First-principles data

Crystal & Case & Functional & Remark & Isotropic ⁹⁹Tc hyperfine coupling a [MHz] & Technetium-99 anisotropic hyperfine coupling b (A∥ = a + 2b) [MHz] \\
\hline
baddeleyite-type HfO2 & Tc dopant on a Hf site, charge +2, spin 1/2, about C1 symmetry, nucleus: Tc with 7 O at 1.82 to 2.27 Å, part of the defect and with the most spin & PBEsol on HSE06 geometries & transition-metal guests' couplings missed their lab check; the orbital term is left out, and may be large & -201 & 126 \\
rutile (titania) & Tc_Ti, charge -2, spin 3/2, about Cs symmetry, nucleus: Tc with 6 O at 1.97 to 2.06 Å, part of the defect and with the most spin & r²SCAN on HSE06 geometries & transition-metal guests' couplings missed their lab check; this charge is never the stable one; the orbital term is left out, and may be large & -250 & 33.3 \\